| compound | symmetry | system | functional | result | expt. |
|---|---|---|---|---|---|
| L12 Pd₃Fe | - | +3% biaxial strain parallel to (110) | OFR2 | DOS near EF (about ±0.2 eV) 0.827 states/eV per atom; Fermi-surface average of vF 3.200 10⁵ m/s; DOS spin polarization near EF -46.17 %; highest spin moment of any atom 3.340 μ_B; energy relative to the unstrained structure 24.71 meV per atom; mean in-plane stress (negative in compression) 9.181 GPa | unstrained Pd3Fe (Cu3Au type, Pm-3m): ordered moment 2.7 μB (for Fe) |
| Pb4SSe3 | P4/mmm | - | LDA | mean atomic volume 26.8 Å^3/atom | - |
| calcium magnesium selenide (CaMgSe₂) | R3m | - | r2SCAN | D_calc 3.947 g/cm³; ⟨dNN⟩ 2.807 Å; length of lattice vector a 3.968 Å; c-axis length 20.58 Å; shortest interatomic distance involving Mg 2.746 Å | - |
| magnesium zinc oxide (Mg₄ZnO₅) | I4/mmm | - | PBEsol | static εr 12.1 | - |
| cesium silver arsenide (Cs₂AgAs) | Cmcm | - | r2SCAN+D4 | formation energy from the elements -0.45 eV per atom | - |
| Sn3Se2Te | C2/c | - | LDA | formation energy from the elements -0.42 eV per atom | - |
| tin silicide (SnSi₃) | P4̄m2 | external pressure of 1 GPa | r2SCAN | (V − V0)/V0 -1.239 % | - |
| platinum gallium phosphide (Pt₅GaP) | P4/mmm | - | HSEsol | DOS near EF (about ±0.2 eV) 0.104 states/eV per atom | - |